Computed values

## barium silver tungsten telluride (Ba$_2$Ag$_2$WTe$_5$) (P1, triclinic)
r²SCAN results
V/N: 31 Å^3/atom

## ordered Mg$_{0.4}$Cd$_{0.6}$S (Cmc2$_1$, orthorhombic)
r2SCAN+rVV10 results
V/N: 24 Å^3/atom

## barium nickel ruthenium telluride (Ba$_2$NiRuTe$_6$) (P2$_1$/m, monoclinic)
r²SCAN results
V/N: 31 Å^3/atom

## Co$_2$B$_6$O$_9$ClF$_2$(NO$_3$) (R3, rhombohedral)
r2SCAN+U+rVV10 results
V/N: 10 Å^3/atom

## vanadium silicide (V$_4$Si) (R32, rhombohedral)
r²SCAN results
V/N: 13 Å^3/atom

## nickel gallium telluride (NiGaTe$_2$) (Pc, monoclinic)
r2SCAN+rVV10 results
V/N: 24 Å^3/atom

## indium tin antimonide (InSn$_2$Sb) (Pmmn, orthorhombic)
r2SCAN+rVV10 results
V/N: 35 Å^3/atom

## Sr$_2$Zn$_2$SiN$_4$ (P$\bar{1}$, triclinic)
r²SCAN results
V/N: 15 Å^3/atom